| Crystal | Symmetry | Functional | Largest atomic magnetic moment [μ_B] | Magnetization [T] | Energy change from FM to the most stable non-FM ordering [meV per magnetic atom] |
|---|---|---|---|---|---|
| monoclinic AsMo3Se15Ta5 | Cm | r2SCAN+rVV10 | 0.27 | 0.00 | -14 |